## hexagonal La2O3 (P-3m1, trigonal), vacancy–F complex (V_{O}–F_{O}), charge -1, spin 1, on the O site with 6 La at a mean 2.73 Å and the O site with 4 La at a mean 2.39 Å, about Cs symmetry, nucleus: La with 5 O at 2.31 to 2.84 Å and 1 F at 2.95 Å, 3.81 Å from the atom with the most spin, mean of 2 alike
HSE results
remark: hardly checked against measurements for such a metal; the orbital term is left out, and may be large; the isotropic part lacks core polarization
A_iso(¹³⁹La): 17.8 MHz
¹³⁹La dipolar hyperfine term A_dip (A∥ = A_iso + 2A_dip): -7.69 MHz